DFT results

Ga3Mg3Sc2 in Pm, #6; DFT-r2SCAN; mean Bader basin volume (Sc): 13.3 Å³; mean Bader basin volume (Mg): 8.3 Å³; mean Bader basin volume (Ga): 33.4 Å³